First-principles data

compound & symmetry & system & theory & mean atomic volume [Å³/atom] \\
\hline
CHfN2Ti2 & Immm & -2.4% isotropic strain within the (100) plane & DFT-PBEsol & 9.9 \\
TaNbO5 & P21/m & - & DFT-PBE & 14.0 \\
BBaF2InO3 & P-62c & - & PBE+D3(BJ) & 13.8 \\
LaZrBr2 & R3m & +1% biaxial strain in the (0001) plane & DFT (LDA) & 28.2 \\